Simulation summary

Within r2SCAN on HSE06 geometries, the Mn(Si) defect in 3C-SiC (3C polytype, charge -1, spin 2, about Cs symmetry, nucleus: Mn with 4 C at 2.01 to 2.02 Å, part of the defect and with the most spin) is found to have a Voronoi spin population of the atom of 3.528 electrons.
Within r2SCAN on HSE06 geometries, a nearest-neighbor Ti(Hf)–F(O) pair in baddeleyite-type HfO₂ (charge -1, spin 1, on the O site with 3 Hf at a mean 2.08 Å, about C1 symmetry, nucleus: O with 3 Hf at 2.10 to 2.19 Å and 1 Ti at 2.23 Å, 2.23 Å from the atom with the most spin) is found to have a Voronoi spin population of the atom of 0.042 electrons.